Simulation summary

Ca3Ni6Sn5 (space group Immm) was studied in DFT-r2SCAN, where its orbital-resolved DOS at E_F for Ca 3d (eV⁻¹ per Ca atom) equals 0.29, its orbital-resolved DOS at E_F for Ni 3d (eV⁻¹ per Ni atom) equals 0.72, its orbital-resolved DOS at E_F for Sn 5s (eV⁻¹ per Sn atom) equals 0.054 and its orbital-resolved DOS at E_F for Sn 5p (eV⁻¹ per Sn atom) equals 0.45. NiSc3Ge3 (space group C2/m) was studied in DFT-r2SCAN, where its orbital-resolved DOS at E_F for Sc 3d (eV⁻¹ per Sc atom) equals 0.60, its orbital-resolved DOS at E_F for Ni 3d (eV⁻¹ per Ni atom) equals 0.43, its orbital-resolved DOS at E_F for Ge 4s (eV⁻¹ per Ge atom) equals 0.009 and its orbital-resolved DOS at E_F for Ge 4p (eV⁻¹ per Ge atom) equals 0.21. Co4PdGa5 (space group P4/mmm) was studied in DFT-r2SCAN, where its orbital-resolved DOS at E_F for Co 3d (eV⁻¹ per Co atom) equals 0.53, its orbital-resolved DOS at E_F for Pd 4d (eV⁻¹ per Pd atom) equals 0.23, its orbital-resolved DOS at E_F for Ga 4s (eV⁻¹ per Ga atom) equals 0.021 and its orbital-resolved DOS at E_F for Ga 4p (eV⁻¹ per Ga atom) equals 0.15. Mg4HfPd15 (space group P4/mmm) was studied in DFT-r2SCAN, where its orbital-resolved DOS at E_F for Hf 5d (eV⁻¹ per Hf atom) equals 0.48 and its orbital-resolved DOS at E_F for Pd 4d (eV⁻¹ per Pd atom) equals 0.82. Sc4Hf3TiN8 (space group R-3m) was studied in DFT-r2SCAN, where its orbital-resolved DOS at E_F for Sc 3d (eV⁻¹ per Sc atom) equals 0.29, its orbital-resolved DOS at E_F for Hf 5d (eV⁻¹ per Hf atom) equals 0.35, its orbital-resolved DOS at E_F for Ti 3d (eV⁻¹ per Ti atom) equals 1.16 and its orbital-resolved DOS at E_F for N 2p (eV⁻¹ per N atom) equals 0.084. Within DFT-r2SCAN, Sn6Fe6Sc (space group P6/mmm) is found to have an orbital-resolved DOS at E_F for Sc 3d (eV⁻¹ per Sc atom) of 1.16, an orbital-resolved DOS at E_F for Fe 3d (eV⁻¹ per Fe atom) of 0.52, an orbital-resolved DOS at E_F for Sn 5s (eV⁻¹ per Sn atom) of 0.038 and an orbital-resolved DOS at E_F for Sn 5p (eV⁻¹ per Sn atom) of 0.17. Zn3CoY2 (space group Cm) was studied in DFT-r2SCAN, where its orbital-resolved DOS at E_F for Y 4d (eV⁻¹ per Y atom) equals 0.87, its orbital-resolved DOS at E_F for Co 3d (eV⁻¹ per Co atom) equals 0.59 and its orbital-resolved DOS at E_F for Zn 3d (eV⁻¹ per Zn atom) equals 0.011. Within DFT-r2SCAN, Rh3MnLa2Ge4 (space group P-4m2) is found to have an orbital-resolved DOS at E_F for La 5d (eV⁻¹ per La atom) of 0.69, an orbital-resolved DOS at E_F for La 4f (eV⁻¹ per La atom) of 0.076, an orbital-resolved DOS at E_F for Mn 3d (eV⁻¹ per Mn atom) of 0.42, an orbital-resolved DOS at E_F for Rh 4d (eV⁻¹ per Rh atom) of 0.51, an orbital-resolved DOS at E_F for Ge 4s (eV⁻¹ per Ge atom) of 0.027 and an orbital-resolved DOS at E_F for Ge 4p (eV⁻¹ per Ge atom) of 0.27. Within DFT-r2SCAN, Ag2Mg2Ca (space group I4/mmm) is found to have an orbital-resolved DOS at E_F for Ca 3d (eV⁻¹ per Ca atom) of 0.57 and an orbital-resolved DOS at E_F for Ag 4d (eV⁻¹ per Ag atom) of 0.031. Ba3In3Al2 (space group Cmcm) was studied in DFT-r2SCAN, where its orbital-resolved DOS at E_F for Ba 5d (eV⁻¹ per Ba atom) equals 0.41, its orbital-resolved DOS at E_F for In 5s (eV⁻¹ per In atom) equals 0.031, its orbital-resolved DOS at E_F for In 5p (eV⁻¹ per In atom) equals 0.44 and its orbital-resolved DOS at E_F for Al 3p (eV⁻¹ per Al atom) equals 0.23. FeCo7 (space group P4/mmm) was studied in DFT-r2SCAN, where its orbital-resolved DOS at E_F for Fe 3d (eV⁻¹ per Fe atom) equals 0.41 and its orbital-resolved DOS at E_F for Co 3d (eV⁻¹ per Co atom) equals 0.45. La2TiPt3Ge4 (space group P-4m2) was studied in DFT-r2SCAN, where its orbital-resolved DOS at E_F for La 5d (eV⁻¹ per La atom) equals 0.44, its orbital-resolved DOS at E_F for La 4f (eV⁻¹ per La atom) equals 0.073, its orbital-resolved DOS at E_F for Ti 3d (eV⁻¹ per Ti atom) equals 1.27, its orbital-resolved DOS at E_F for Pt 5d (eV⁻¹ per Pt atom) equals 0.23, its orbital-resolved DOS at E_F for Ge 4s (eV⁻¹ per Ge atom) equals 0.031 and its orbital-resolved DOS at E_F for Ge 4p (eV⁻¹ per Ge atom) equals 0.24. Within r2SCAN+U, Ca3AcTi4O12 (space group Pm) is found to have an orbital-resolved DOS at E_F for Ca 3d (eV⁻¹ per Ca atom) of 0.013, an orbital-resolved DOS at E_F for Ac 6d (eV⁻¹ per Ac atom) of 0.019, an orbital-resolved DOS at E_F for Ac 5f (eV⁻¹ per Ac atom) of 0.018, an orbital-resolved DOS at E_F for Ti 3d (eV⁻¹ per Ti atom) of 0.67 and an orbital-resolved DOS at E_F for O 2p (eV⁻¹ per O atom) of 0.020. CrIr2Ge (space group I4/mmm) was studied in DFT-r2SCAN, where its orbital-resolved DOS at E_F for Ir 5d (eV⁻¹ per Ir atom) equals 0.27, its orbital-resolved DOS at E_F for Cr 3d (eV⁻¹ per Cr atom) equals 0.45, its orbital-resolved DOS at E_F for Ge 4s (eV⁻¹ per Ge atom) equals 0.006 and its orbital-resolved DOS at E_F for Ge 4p (eV⁻¹ per Ge atom) equals 0.082. Ni12CrHf3 (space group P4/mmm) was studied in DFT-r2SCAN, where its orbital-resolved DOS at E_F for Hf 5d (eV⁻¹ per Hf atom) equals 0.13, its orbital-resolved DOS at E_F for Cr 3d (eV⁻¹ per Cr atom) equals 2.87 and its orbital-resolved DOS at E_F for Ni 3d (eV⁻¹ per Ni atom) equals 0.34. YCo2Si2 (space group I4/mmm) was studied in DFT-r2SCAN, where its orbital-resolved DOS at E_F for Y 4d (eV⁻¹ per Y atom) equals 0.44, its orbital-resolved DOS at E_F for Co 3d (eV⁻¹ per Co atom) equals 0.57 and its orbital-resolved DOS at E_F for Si 3p (eV⁻¹ per Si atom) equals 0.17. Within DFT-r2SCAN, AlAuSc2 (space group Amm2) is found to have an orbital-resolved DOS at E_F for Sc 3d (eV⁻¹ per Sc atom) of 0.83, an orbital-resolved DOS at E_F for Au 5d (eV⁻¹ per Au atom) of 0.075 and an orbital-resolved DOS at E_F for Al 3p (eV⁻¹ per Al atom) of 0.32. Within DFT-r2SCAN, Sm2Rh3Ge (space group R-3m) is found to have an orbital-resolved DOS at E_F for Sm 5d (eV⁻¹ per Sm atom) of 0.45, an orbital-resolved DOS at E_F for Rh 4d (eV⁻¹ per Rh atom) of 0.41, an orbital-resolved DOS at E_F for Ge 4s (eV⁻¹ per Ge atom) of 0.046 and an orbital-resolved DOS at E_F for Ge 4p (eV⁻¹ per Ge atom) of 0.40. InIr4La2Ge3 (space group P-4m2) was studied in DFT-r2SCAN, where its orbital-resolved DOS at E_F for La 5d (eV⁻¹ per La atom) equals 0.73, its orbital-resolved DOS at E_F for La 4f (eV⁻¹ per La atom) equals 0.10, its orbital-resolved DOS at E_F for Ir 5d (eV⁻¹ per Ir atom) equals 0.51, its orbital-resolved DOS at E_F for In 5s (eV⁻¹ per In atom) equals 0.058, its orbital-resolved DOS at E_F for In 5p (eV⁻¹ per In atom) equals 0.51 and its orbital-resolved DOS at E_F for Ge 4s (eV⁻¹ per Ge atom) equals 0.047. HfZn2 (space group P-62m) was studied in DFT-r2SCAN, where its orbital-resolved DOS at E_F for Hf 5d (eV⁻¹ per Hf atom) equals 0.40 and its orbital-resolved DOS at E_F for Zn 3d (eV⁻¹ per Zn atom) equals 0.006. Within DFT-r2SCAN, ScPd4Ga (space group C2/m) is found to have an orbital-resolved DOS at E_F for Sc 3d (eV⁻¹ per Sc atom) of 0.41, an orbital-resolved DOS at E_F for Pd 4d (eV⁻¹ per Pd atom) of 0.16, an orbital-resolved DOS at E_F for Ga 4s (eV⁻¹ per Ga atom) of 0.076 and an orbital-resolved DOS at E_F for Ga 4p (eV⁻¹ per Ga atom) of 0.38. Within DFT-r2SCAN, Rh5ZrMg4 (space group P4/mmm) is found to have an orbital-resolved DOS at E_F for Zr 4d (eV⁻¹ per Zr atom) of 0.29 and an orbital-resolved DOS at E_F for Rh 4d (eV⁻¹ per Rh atom) of 0.47. Within DFT-r2SCAN, Bi5Al2O12 (space group C2/m) is found to have an orbital-resolved DOS at E_F for Bi 6s (eV⁻¹ per Bi atom) of 0.23, an orbital-resolved DOS at E_F for Bi 6p (eV⁻¹ per Bi atom) of 0.036, an orbital-resolved DOS at E_F for Al 3p (eV⁻¹ per Al atom) of 0.007 and an orbital-resolved DOS at E_F for O 2p (eV⁻¹ per O atom) of 0.36. CuNi3 (space group Imm2) was studied in DFT-r2SCAN, where its orbital-resolved DOS at E_F for Ni 3d (eV⁻¹ per Ni atom) equals 0.90 and its orbital-resolved DOS at E_F for Cu 3d (eV⁻¹ per Cu atom) equals 0.16. Within DFT-r2SCAN, Pt2Pd2Rh (space group C2/m) is found to have an orbital-resolved DOS at E_F for Rh 4d (eV⁻¹ per Rh atom) of 1.48, an orbital-resolved DOS at E_F for Pd 4d (eV⁻¹ per Pd atom) of 0.95 and an orbital-resolved DOS at E_F for Pt 5d (eV⁻¹ per Pt atom) of 1.20. Within DFT-r2SCAN, Al4Nb3Ti2 (space group C2/m) is found to have an orbital-resolved DOS at E_F for Ti 3d (eV⁻¹ per Ti atom) of 0.95, an orbital-resolved DOS at E_F for Nb 4d (eV⁻¹ per Nb atom) of 0.60 and an orbital-resolved DOS at E_F for Al 3p (eV⁻¹ per Al atom) of 0.17. PtSnSi (space group R-3m) was studied in DFT-r2SCAN, where its orbital-resolved DOS at E_F for Pt 5d (eV⁻¹ per Pt atom) equals 0.18, its orbital-resolved DOS at E_F for Sn 5s (eV⁻¹ per Sn atom) equals 0.055, its orbital-resolved DOS at E_F for Sn 5p (eV⁻¹ per Sn atom) equals 0.39 and its orbital-resolved DOS at E_F for Si 3p (eV⁻¹ per Si atom) equals 0.27. Al8Au4BaSi (space group P4mm) was studied in DFT-r2SCAN, where its orbital-resolved DOS at E_F for Ba 5d (eV⁻¹ per Ba atom) equals 0.42, its orbital-resolved DOS at E_F for Au 5d (eV⁻¹ per Au atom) equals 0.051, its orbital-resolved DOS at E_F for Al 3p (eV⁻¹ per Al atom) equals 0.24 and its orbital-resolved DOS at E_F for Si 3p (eV⁻¹ per Si atom) equals 0.25. Within DFT-r2SCAN, Ti2AuSi2 (space group P4/mbm) is found to have an orbital-resolved DOS at E_F for Ti 3d (eV⁻¹ per Ti atom) of 1.06, an orbital-resolved DOS at E_F for Au 5d (eV⁻¹ per Au atom) of 0.083 and an orbital-resolved DOS at E_F for Si 3p (eV⁻¹ per Si atom) of 0.073. Au5Sr3 (space group Cmcm) was studied in DFT-r2SCAN, where its orbital-resolved DOS at E_F for Sr 4d (eV⁻¹ per Sr atom) equals 0.38 and its orbital-resolved DOS at E_F for Au 5d (eV⁻¹ per Au atom) equals 0.044. Within r2SCAN+rVV10, AgCeSb2 (space group P4/nmm) is found to have an orbital-resolved DOS at E_F for Ce 5d (eV⁻¹ per Ce atom) of 0.12, an orbital-resolved DOS at E_F for Ce 4f (eV⁻¹ per Ce atom) of 1.75, an orbital-resolved DOS at E_F for Ag 4d (eV⁻¹ per Ag atom) of 0.028, an orbital-resolved DOS at E_F for Sb 5s (eV⁻¹ per Sb atom) of 0.017 and an orbital-resolved DOS at E_F for Sb 5p (eV⁻¹ per Sb atom) of 0.19. Within DFT-r2SCAN, Ca3Ge2Si2 (space group C2/m) is found to have an orbital-resolved DOS at E_F for Ca 3d (eV⁻¹ per Ca atom) of 0.21, an orbital-resolved DOS at E_F for Ge 4s (eV⁻¹ per Ge atom) of 0.013, an orbital-resolved DOS at E_F for Ge 4p (eV⁻¹ per Ge atom) of 0.19 and an orbital-resolved DOS at E_F for Si 3p (eV⁻¹ per Si atom) of 0.25.